| Compound | Space group | Functional | Refractive index n along [100] at λ = 589 nm | Refractive index for 589 nm light polarised parallel to the b-axis | Refractive index along the c axis at 589 nm |
|---|---|---|---|---|---|
| RaCO3 | Pnma | r2SCAN shifted to the HSE06 gap | 1.57 | 1.71 | 1.71 |